DFT results

rev-vdW-DF2 gives hexafluorobutadiene adsorbed on bare Co(0001) (undissociated, 1.19 molecules/nm²) a shortest C_ads–Co_surf bond distance of 1.94 Å.